Computed values

When a Zn atom (bonded to 4 O; to 3 O without the defect; 3.43 Å from the defect) at interstitial H (charge +1; as a hydroxyl; nearest metals Ga at 2.3 Å, Zn at 2.5 Å, In at 2.6 Å, Ga at 2.8 Å and Zn at 3.4 Å) in low-density amorphous InGaZnO4 (5.24 g/cm³) is calculated with DFT-r2SCAN (remark: such values missed their lab check; a learned potential made the glass; includes a lasting rearrangement of the glass; the sign means little, as η is near 1), the ⁶⁷Zn NQCC (C_Q) is -26.4 MHz and the quadrupolar asymmetry parameter η_Q is 0.91.